Calculated properties

We ran vdW-DF2 on a neutral Nb vacancy (next to 3 S and 3 Se) in Nb2Sn2S7Se [P3m1, No. 156] (supercell size: 36 atoms, reference: pure elements) (remark: doubtful: it includes the strain energy of another functional's geometry) and found that its E_f is 3.46 eV.

We ran MACE-MPA-0 (machine-learned potential) on a neutral Co vacancy in Zr2Co2Au [P4/mbm] (30-atom cell, from the pure elements) and found that its E_f is 0.46 eV.

We ran vdW-DF3-opt1 on a neutral N vacancy in TaNbN2 [P-3m1, No. 164] (supercell size: 36 atoms, reference: pure elements) (remark: doubtful: it includes the strain energy of another functional's geometry) and found that its E_f is 4.12 eV.

When a neutral B interstitial in BaPdSb2 [P21/m] (32-atom cell, from the pure elements) is calculated with PET-MAD-S 1.6 (machine-learned potential), the E_f is 2.93 eV.

We ran r2SCAN meta-GGA on a neutral La self-interstitial in La12Y3Sc [P4/mmm, No. 123] (supercell size: 32 atoms, reference: pure elements) and found that its E_f is 1.22 eV.

We ran PET-OMAD-S (machine-learned potential) on a neutral N vacancy in Sr2PtNSb [P4/mmm, No. 123] (supercell size: 30 atoms, reference: pure elements) and found that its E_f is 2.16 eV.

We ran DFT (PBEsol) on a neutral Ga vacancy in Ba3Zn4Ga2 [C2/m, No. 12] (supercell size: 27 atoms, reference: pure elements) and found that its E_f is 1.00 eV.

When a neutral Te vacancy (site 1 of 3) in Hf5Se7Te3 [Cm] (30-atom cell, from the pure elements) is calculated with rVV10, the E_f is 2.75 eV.

When a neutral As vacancy (site 3 of 3) in Ca2Cu3NiAs4 [P-4m2] (30-atom cell, from the pure elements) is calculated with PET-OMAD-S (machine-learned potential), the E_f is 2.92 eV.

We ran r²SCAN+SOC on a neutral Sn-on-Pt antisite (5-fold site) in Ba2Pt3AgSn4 [P-4m2] (30-atom cell, from the pure elements) (remark: doubtful: it includes the strain energy of another functional's geometry) and found that its E_f is 1.22 eV.

When a neutral Zn vacancy (site 2 of 4) in SrCa3Zn8 [P3m1, No. 156] (supercell size: 36 atoms, reference: pure elements) is calculated with DFT (PBEsol), the E_f is 1.46 eV.

We ran PET-OMAD-S (machine-learned potential) on a neutral Ca vacancy in Ca2AgCu3Sn4 [P-4m2, No. 115] (supercell size: 30 atoms, reference: pure elements) and found that its E_f is 2.98 eV.

We ran r²SCAN+SOC on a neutral In-on-Au antisite (site 2 of 2) in PdAu4In2 [Cmmm, No. 65] (supercell size: 28 atoms, reference: pure elements) (remark: doubtful: it includes the strain energy of another functional's geometry) and found that its E_f is 0.13 eV.

When a neutral Pt-on-Ga antisite in VPtGa [Cmcm, No. 63] (supercell size: 24 atoms, reference: pure elements) is calculated with HSE06 hybrid DFT (remark: doubtful: it includes the strain energy of another functional's geometry), the E_f is 0.26 eV.

We ran PET-MAD-S 1.6 (machine-learned potential) on a neutral Ca interstitial in CaPt3Al2 [P6/mmm] (36-atom cell, from the pure elements) and found that its E_f is 0.18 eV.

We ran r2SCAN meta-GGA on a neutral Se-on-Sb antisite (site 2 of 2) in Sc5Sb4Se [Immm, No. 71] (supercell size: 30 atoms, reference: pure elements) and found that its E_f is -1.32 eV.

We ran DFT (PBEsol) on a neutral Pt vacancy in CaPt4P2 [P4_2/mnm, No. 136] (supercell size: 28 atoms, reference: pure elements) and found that its E_f is 0.72 eV.

We ran rev-vdW-DF2 on a neutral W vacancy (site 3 of 3) in W3VS5Se3 [Pm, No. 6] (supercell size: 24 atoms, reference: pure elements) (remark: doubtful: it includes the strain energy of another functional's geometry) and found that its E_f is 5.15 eV.

When a neutral S vacancy (site 4 of 7) in Ti2Mo2S7Te [P3m1, No. 156] (supercell size: 36 atoms, reference: pure elements) is calculated with HSE06+D3(BJ) (remark: doubtful: it includes the strain energy of another functional's geometry), the E_f is 4.07 eV.

When a neutral Se-on-Cu antisite in CuIn2S2Se2 [C2, No. 5] (supercell size: 35 atoms, reference: pure elements) is calculated with r2SCAN meta-GGA, the E_f is 1.48 eV.

We ran PET-OMAD-S (machine-learned potential) on a neutral Au-on-Al antisite (5-fold site) in BaAuAl6 [P4/mmm, No. 123] (supercell size: 32 atoms, reference: pure elements) and found that its E_f is -1.29 eV.

We ran r²SCAN+D3(BJ)-ATM on a neutral Zn-on-In antisite (site 1 of 3) in MgLa2Zn3In4 [P-4m2, No. 115] (supercell size: 30 atoms, reference: pure elements) and found that its E_f is 0.32 eV.

When a neutral S vacancy (site 1 of 7) in TaMo3S7Te [P3m1, No. 156] (supercell size: 36 atoms, reference: pure elements) is calculated with r²SCAN+rVV10, the E_f is 3.30 eV.

We ran DFT (PBEsol) on a neutral Sc vacancy (14-fold site) in Sc3Ir2Cu [Cmmm, No. 65] (supercell size: 24 atoms, reference: pure elements) and found that its E_f is 3.67 eV.